DFT results

[r²SCAN + spin-orbit coupling] hafnium(IV) sulfide (P2_1/m), CB electrons: thermopower S with 1e+18 carriers/cm³ at 300 K = -434 μV K⁻¹, thermopower S with 1e+19 carriers/cm³ at 300 K = -241 μV K⁻¹, thermopower S with 1e+20 carriers/cm³ at 300 K = -85 μV K⁻¹, thermopower S with 1e+21 carriers/cm³ at 300 K = -53 μV K⁻¹
[HSE06 + spin-orbit coupling] Na3POS3 (Cmc21), electrons: thermopower S with 1e+18 carriers/cm³ at 300 K = -430 μV K⁻¹, thermopower S with 1e+19 carriers/cm³ at 300 K = -238 μV K⁻¹, thermopower S with 1e+20 carriers/cm³ at 300 K = -87 μV K⁻¹, thermopower S with 1e+21 carriers/cm³ at 300 K = -42 μV K⁻¹
[r²SCAN] KTlO2 (R-3m): minimum thallium–oxygen bond distance d_min = 2.32 Å, minimum potassium–oxygen bond distance d_min = 2.72 Å
[HSE06 + spin-orbit coupling] Ge3Si13 (P1), free holes: thermopower S with 1e+18 carriers/cm³ at 900 K = 612 μV K⁻¹, thermopower S with 1e+19 carriers/cm³ at 900 K = 446 μV K⁻¹, thermopower S with 1e+20 carriers/cm³ at 900 K = 252 μV K⁻¹, thermopower S with 1e+21 carriers/cm³ at 900 K = 83 μV K⁻¹
[r²SCAN+rVV10] Rb2AuBi (Cmcm): gravimetric heat capacity at constant volume (298 K) = 0.171 kJ/(kg K)
[r²SCAN] Y3Mg2Sb3O14 (R-3m): energy above the hull (EAH) = 0.0 meV/atom, cohesive energy = 5.58 eV/atom, mass per unit volume = 5.64 g/cm^3, ΔHf (incl. SOC) = -2.704 eV/atom
[r²SCAN+rVV10] In2SnS (I-42d): phonon free energy at 50 K = 24 meV/atom, phonon free energy at 100 K = 17 meV/atom, phonon free energy at 200 K = -9 meV/atom, phonon free energy at 298 K = -47 meV/atom, phonon free energy at 600 K = -205 meV/atom, phonon free energy at 1000 K = -475 meV/atom
[r²SCAN and r²SCAN+rVV10] WMoSe4 (P-6m2): largest component of the Pockels tensor = 0.26 pm/V, max. electro-optic FOM (n³r) = 15.7 pm/V, highest n³r normalized by the relative permittivity in the field direction = 1.02 pm/V
[r²SCAN] CaGe(PO4)2 (C2/c), for T = 300 K: lattice contribution to the thermal conductivity along a within one grain of size 100 nm = 2.1 W/m-K, intragrain lattice thermal conductivity along b for a grain size of 100 nm = 4.7 W/m-K, lattice thermal conductivity κL of an individual 100 nm crystallite along the c axis = 2.9 W/m-K
[r²SCAN + spin-orbit coupling] Sr5As2P6 (C2/m), CB electrons: thermopower S with 1e+18 carriers/cm³ at 900 K = -691 μV K⁻¹, thermopower S with 1e+19 carriers/cm³ at 900 K = -498 μV K⁻¹, thermopower S with 1e+20 carriers/cm³ at 900 K = -303 μV K⁻¹, thermopower S with 1e+21 carriers/cm³ at 900 K = -120 μV K⁻¹
[r²SCAN] LaRhTeO6 (P-31c), for T = 300 K: ω at 50% κph accumulation (100 nm grains) = 84 cm-1, ω at 90% κph accumulation (100 nm grains) = 284 cm-1
[r²SCAN] Ba2AgPtO6 (I4/m): phonon free energy at 50 K = 46 meV/atom, phonon free energy at 100 K = 43 meV/atom, phonon free energy at 200 K = 27 meV/atom, phonon free energy at 298 K = 2 meV/atom, phonon free energy at 600 K = -114 meV/atom, phonon free energy at 1000 K = -325 meV/atom
[r²SCAN] Hf2Ni2AlSb (I-42d): largest ωLO among the polar modes = 318 cm-1
[r²SCAN] K3ReO2(CN)4 (P-1): phonon cut-off frequency ν_max = 2194 cm-1, average phonon frequency = 440 cm-1, first-moment Debye temperature = 843 K, widest phononic band gap = 1261 cm-1, vibrational energy at 0 K = 81.8 meV/atom, gravimetric heat capacity at constant volume (298 K) = 0.612 kJ/(kg K)
[r²SCAN] Rb2Li2GeO4 (P-1): frequency of the strongest IR mode = 646 cm-1, intensity of the strongest IR band = 590 km/mol, IR intensity summed over all modes = 3622 km/mol, largest ωLO among the polar modes = 793 cm-1
[r²SCAN] Ti3Se2 (I4/mmm): unscreened plasma frequency = 2.9 eV, rms electron speed at EF = 0.40 ×10⁶ m/s, density of states at the Fermi level for both spins = 0.38 per eV per atom, electron-phonon coupling parameter λep = 0.25, electron–phonon transport coupling constant λtr = 0.30, energy below which phonons contribute 50% of the transport coupling constant λtr = 19 meV
[HSE06 + spin-orbit coupling] CaLaAgF6 (P3), CB electrons: thermopower S with 1e+18 carriers/cm³ at 300 K = -452 μV K⁻¹, thermopower S with 1e+19 carriers/cm³ at 300 K = -256 μV K⁻¹, thermopower S with 1e+20 carriers/cm³ at 300 K = -89 μV K⁻¹, thermopower S with 1e+21 carriers/cm³ at 300 K = -21 μV K⁻¹
[HSE06 + spin-orbit coupling] Ca3AsN (Pm-3m): σ/τ (undoped, 900 K) = 0.00078 ×10¹⁸ per Ω m s
[r²SCAN + spin-orbit coupling] Ge8Te7Se (R3m), free holes (remark: The undoped crystal's own electrons and holes change the coefficient by 10 μV/K or more up to 10¹⁸ per cm³ at 600 K and up to 10¹⁹ at 900 K, and the second set's often at heavier doping and lower temperature too. Those values hang on the gap, and on giving electrons and holes the same relaxation time. r2SCAN usually makes a gap too narrow. HSE06 gives these bands a gap of 0.52 eV): thermopower S with 1e+18 carriers/cm³ at 600 K = 312 μV K⁻¹, thermopower S with 1e+19 carriers/cm³ at 600 K = 382 μV K⁻¹, thermopower S with 1e+20 carriers/cm³ at 600 K = 203 μV K⁻¹, thermopower S with 1e+21 carriers/cm³ at 600 K = 57 μV K⁻¹
[r²SCAN + spin-orbit coupling] ZnAl4As4Se (R3m), CB electrons: thermopower S with 1e+18 carriers/cm³ at 300 K = -473 μV K⁻¹, thermopower S with 1e+19 carriers/cm³ at 300 K = -278 μV K⁻¹, thermopower S with 1e+20 carriers/cm³ at 300 K = -111 μV K⁻¹, thermopower S with 1e+21 carriers/cm³ at 300 K = -23 μV K⁻¹
[PBEsol + spin-orbit coupling] Pt5PbSi (P4/mmm): electron-phonon coupling parameter λep = 0.17, partial λ of the lowest three phonon branches relative to λ_tot = 27 %, SC transition temperature (Tc) = 0.00 K, Tc (anisotropic) = 0.00 K, phonon-enhanced Sommerfeld coefficient = 3.5 mJ/(K² mol of formula units), density of states at the Fermi level for both spins = 0.18 per eV per atom
[r²SCAN] Lu15ScO24 (C2): phonon free energy at 50 K = 59 meV/atom, phonon free energy at 100 K = 57 meV/atom, phonon free energy at 200 K = 46 meV/atom, phonon free energy at 298 K = 28 meV/atom, phonon free energy at 600 K = -67 meV/atom, phonon free energy at 1000 K = -248 meV/atom
[r²SCAN] calcium metagermanate wollastonite: relative change in cell parameter a (%) for a relative volume change of 1% = 0.32, relative change in lattice constant b (%) for a volume expansion of 1% = 0.30, percent change in lattice parameter c per 1% change in volume = 0.40
[HSE06 + spin-orbit coupling] molybdenum dioxydibromide (Cc), CB electrons: largest ratio of power factor to scattering time at 300 K = 8.3 ×10¹⁰ W/(m K² s), largest ratio of power factor to scattering time at 600 K = 23 ×10¹⁰ W/(m K² s), largest ratio of power factor to scattering time at 900 K = 42 ×10¹⁰ W/(m K² s)